Simulation summary

r²SCAN+U gives Na2CdMoF8 in C2/m a net spin moment of 0.2 μB per atom.
r²SCAN predicts that orthorhombic Cr₂CoIr₅ in Amm2 has a net spin moment of 0.1 μB per atom.
r²SCAN+U predicts that BaVO(H2PO4)(PO4)·H2O in P21/c has a net spin moment of 0.1 μB per atom.
r²SCAN+U gives monoclinic GeVF₅ in C2/c a net spin moment of 0.3 μB per atom.
r²SCAN gives Gd3AgGeS7 in P63 a net spin moment of 0.6 μB per atom.
r²SCAN gives tetragonal Sc₂ZrZn in P4mm a net spin moment of 0.0 μB per atom.
r²SCAN+U predicts that monoclinic Ba₂UNbO₆ in C2/m has a net spin moment of 0.3 μB per atom.
r²SCAN gives CsBa(CO3)2 in C2/c a net spin moment of 0.1 μB per atom.